DFT results

At the ωB97M-V without VV10//ωB97X-D3(BJ) level, gaseous Ga(EtCp)Me (name: (ethylcyclopentadienyl)(methyl)gallium) shows a permanent electric dipole moment of 0.94 D.
According to ωB97M-V//ωB97X-D3(BJ), the gas-phase dissociation SnH2(NMe2)⁻ → SnH2 + NMe2⁻ (remark: not checked against measurements) has a 0 K dissociation energy of 2.97 eV.
According to LAK + Boltzmann transport with a constant mean free path, Re₃Ge₇ [#63] (r2SCAN-optimized geometry with lattice parameters a < b < c) (remark: the same calculation in r2SCAN missed its lab check; so anisotropic that a polycrystal's value can lie far from the mean) has a Hall carrier concentration nH at 295 K (from the magnitude of the mean RH) of 0.239 ×10²² cm⁻³ and a Hall mobility per nm of mean free path at 295 K of 3.32 cm²/Vs.
At the r2SCAN level, cation-codoped polar orthorhombic ZrO₂ containing Y (6.25% of cation sites) and Nb (6.25% of cation sites) (-2% biaxially strained (001) film, disorder represented by a single Zr₂₈Y₂Nb₂O₆₄ SQS, concerted polarization flip via Pbcm as the oxygens pass between cations from one side of their plane to the other) (remark: not checked against measurements) shows a ferroelectric switching barrier of 120.6 meV per formula unit, an energy difference between the reversed and initial states at fixed dopant positions of 0.4 meV per formula unit and a ½ΔP on switching, c-axis component of 65.5 μC/cm2.
According to HSE06 at r2SCAN's lattice, Sc on Zr's site next to interstitial H in monoclinic ZrO2 [P21/c] (charge 0, C1 symmetry, local vibrational mode: the 3rd highest of 3, a bend or wag of H across its bond to O) (remark: may lie within the host's longitudinal optical band) has a harmonic vibrational frequency of 847 1/cm.
According to r2SCAN + Boltzmann transport with electron-phonon scattering, TiNi₂Cu [#59] (setting with a shortest and b longest) (remark: this method missed its lab check on Hall coefficients for a constant mean free path; so anisotropic that a polycrystal's value can lie far from the mean) has an ordinary Hall coefficient for B ∥ a and ωcτ ≪ 1 at 295 K (RH < 0 for electrons) of 2.32 ×10⁻¹⁰ m³/C, a low-field ordinary Hall constant at 295 K for a field applied along the b direction (positive if hole-like) of -1.56 ×10⁻¹⁰ m³/C, a 295 K low-field ordinary Hall coefficient (B along c, electrons negative, holes positive) of 0.224 ×10⁻¹⁰ m³/C, an ordinary Hall coefficient R0 in the weak-field limit at 295 K, averaged over directions (negative for electron-like carriers) of 0.327 ×10⁻¹⁰ m³/C and a μ_Hall (295 K, e-ph scattering only, from direction-averaged quantities) of 2.3 cm²/Vs.
According to transition-state theory on rev-vdW-DF2//r2SCAN+rVV10, the etch step (*N)2(*NH)SiF + H2O(g) → (*N)2SiF(OH)···*NH2 (H2O adding across the Si-N back bond (to *NH)) on (0001)-oriented β-Si₃N₄ covered by OH and NH species at respective areal densities of 6.0 and 6.0 per nm² (lateral cell size: 1.50 nm²) (remark: r2SCAN+rVV10 missed its lab check on barriers; the surface is metastable, as it has a lower form) has a log10 of the forward rate per vacant site (s⁻¹) from the gas at a reactant partial pressure of 1 Torr and 25 °C of -18.8, a log10 of the forward rate per vacant site (s⁻¹) from the gas at a reactant partial pressure of 1 Torr and 250 °C of -9.9, a log10 of the forward rate per vacant site (s⁻¹) from the gas at a reactant partial pressure of 1 Torr and 600 °C of -5.1, a log10 of the rate constant in s⁻¹ for passage from the adsorbed state through the TS at 25 °C of -16.3, a log10 of the rate constant in s⁻¹ for passage from the adsorbed state through the TS at 250 °C of -4.1 and a log10 of the rate constant in s⁻¹ for passage from the adsorbed state through the TS at 600 °C of 2.4.
According to r2SCAN, the point defect Ni(Y) in bixbyite Y₂O₃ (ground-state structure at each charge state q) (remark: not checked against measurements) has an Ω_rel for q = +1 with EF at the valence-band maximum of -18.7 Å^3, a relaxation volume for q = +1, EF at the CBM of -14.3 Å^3, a biaxial strain coefficient of the formation energy ((001) plane, tensile strain positive) in charge state +1, Fermi energy at the valence-band maximum of 173 meV/%, a dE_f/dε for uniaxial stress ∥ [110] (ε > 0 in tension, q = +1, EF = E_VBM, min. over orientations) of 57 meV/% and a formation energy change per unit tensile strain under [110] uniaxial stress, highest value over orientations, q = +1, EF at the valence band maximum of 82 meV/%.
At the ωB97M-V//ωB97X-D3(BJ) level, gaseous TeS (name: tellurium monosulfide) shows a spin degeneracy of the electronic ground state of 3.
According to rev-vdW-DF2, the elementary step NH₃* + F* → NH₂* + HF* on Al/Rh-terminated RhAl(110) has a length of the breaking N-H bond in the transition state of 1.83 Å, a H-F separation at the saddle point for the nascent bond of 0.99 Å, a TS imaginary mode frequency with a frozen slab (absolute value) of 65 1/cm, a net adsorbate charge at the transition state from Bader analysis of -0.80 e and a zero-point energy correction to the forward activation energy of -0.09 eV.
According to LAK on r2SCAN geometries, a Zn atom (bonded to 4 O; 3.09 Å from the defect) at interstitial H (charge -1; as a hydroxyl; nearest metals Ga at 2.4 Å, Ga at 2.4 Å, Zn at 2.6 Å, Zn at 3.1 Å and Zn at 3.1 Å) in InGaZnO₄ in the amorphous state (remark: such values missed their lab check; a learned potential made the glass; metals trap two of the electrons, and in HSE06 such forms are almost never as stable as charge +1; includes a lasting rearrangement of the glass) has a C_Q(⁶⁷Zn) of -8.8 MHz.
At the CCSD(T)//ωB97X-D3(BJ) level, the gas-phase dissociative ionization e⁻ + tBuCOOH → (CH3)3CCO⁺ + OH + 2 e⁻ (parent molecule: pivalic acid) shows a thermochemical reaction threshold ΔE(0 K) of 11.03 eV.
At the r2SCAN-D4//ωB97X-D3(BJ) level, dissociative electron attachment to gas-phase WOBr yielding WO⁻ + Br (remark: not checked against measurements) shows a thermochemical reaction threshold ΔE(0 K) of 3.19 eV.
At the RPBE level, Sc₂RuIn [#123] (remark: not checked against measurements) shows a dimensionless electron–phonon coupling λel-ph of 0.206, a transport electron-phonon coupling constant λtr along a of 0.226, a transport electron-phonon coupling strength λtr for current along c of 0.214 and an Allen-Dynes logarithmic average phonon frequency of 15.2 meV.
According to LDA, tetragonal (P42/nmc) HfO₂ doped with 6.25 at.% Ti (cation basis) (Hf₃₀Ti₂O₆₄ SQS supercell, one configuration, matched to the polar phase's (001) plane at -2% biaxial strain, own lowest-energy orientation) (remark: not checked against measurements; the tetragonal cell is distorted, and is tetragonal only on average) has a calculated band gap (counting any defect levels) of 3.4 eV.
According to r2SCAN, Al-doped m-ZrO₂ (P21/c), 6.25 cat% Al, with 1.56% compensating O vacancies (Zr₃₀Al₂O₆₃ SQS supercell, one configuration, matched to the polar phase's (111) plane at +2% biaxial strain, own lowest-energy orientation) (remark: not checked against measurements) has a direction-averaged clamped-strain static permittivity of 22.4, an out-of-plane static permittivity at fixed strain, long axis about 55° and twofold axis about 55° from the film normal, with the normal inside the obtuse monoclinic angle of 20.9, a mean optical dielectric constant of 4.88, a lowest principal static κ at fixed strain of 18.4, an intermediate principal component of the static permittivity tensor (clamped) of 22.1 and a largest principal static dielectric constant at fixed strain of 26.8.